First-principles data

At the HSE06 level, triclinic Sn3XeO40H88Cl24 [#2] shows a theoretical E_gap of 1.49 eV.
At the r²SCANh level, Li2MgHf2N4 [R-3m] shows a theoretical smallest direct gap of 3.55 eV, a theoretical band gap with SOC of 2.52 eV, a mass per unit volume of 7.98 g cm⁻³ and a formation energy ΔEcp relative to the most competing phases of 9 meV/atom.
At the OFR2 level, rock-salt MnN [#225] shows a volume per atom of 8.8 Å³/atom.
According to r2SCAN, KTi18Ga6C9O6 [P-31m] has a mass per unit volume of 4.72 g cm⁻³, a formation energy ΔEcp relative to the most competing phases of 51 meV/atom, an E_coh of 6.10 eV/atom and a N(EF) of 0.51 per eV per atom.
According to r2SCAN, the (0001) facet of trigonal KTi4Mo2N7 [#164] has a WF of 2.26 eV.
According to r2SCAN, the (210) facet of tetragonal MgCoAlO4 [#91] (spin-unpolarized) has a surface energy of 1.91 J/m².
At the r²SCAN+rVV10 level, trigonal In2SbSe2 [#164] shows an incompressibility of 26 GPa.
At the r²SCAN+rVV10 level, trigonal PbBi4S7 [#164] shows a net spin moment of 0.00 μB per atom.
According to r²SCAN+rVV10, the (20-21) facet of trigonal SbTe3 [#164] has a surface energy of 0.30 J/m².
According to r²SCAN+rVV10, monoclinic LiCa3AlAs2Se2 [#10] has an E_form of -1.62 eV/atom.
According to r2SCAN, monoclinic Sr15Ag4O24 [#3] has a maximum local magnetic moment of 0.27 μ_B, a magnetization of 0.00 T and an E(lowest non-FM order) − E(FM) of -1.2 meV per magnetic atom.
At the r2SCAN level, AcZr35 [P-6m2] shows a modulus of elasticity in shear of 36 GPa and a modulus of elasticity of 95 GPa.
According to r²SCAN+rVV10, trigonal MgZn2Te2Se [#156] has an E_form of -0.83 eV/atom.
According to r2SCAN, orthorhombic ZnV2O6 [#64] has a self-trapped hole (STH) binding energy of 0.34 eV and a STH level depth of 1.70 eV.
At the DD-r²SCANH with spin-orbit coupling level, monoclinic Ba2PaSb3 [#12] shows a difference between the lowest direct and fundamental band gaps (E_dir − Eg) in DD-r2SCANH of 0.10 eV.
According to HSE06, as a correction to r²SCAN+rVV10, the (001) facet of tetragonal BaSrBe4N4 [#127] has an ionization energy (HSE06) of 1.63 eV and an EA (HSE06) of -0.98 eV.